Simulation summary

Formula  System  Method  Remark  0 K thermochemical threshold energy [eV]
the gas-phase dissociative electron attachment e⁻ + CH2(SiCl3)2 → SiCl3CH2SiCl2 + Cl⁻  parent molecule: bis(trichlorosilyl)methane  B2GP-PLYP-D3(BJ)//ωB97X-D3(BJ)  not checked against measurements  1.19
gas-phase dissociative ionization e⁻ + SbH2(NEtMe) → SbH(NEtMe) + H⁺ + 2 e⁻  -  PBE0-D3(BJ)//ωB97X-D3(BJ)  not checked against measurements  16.17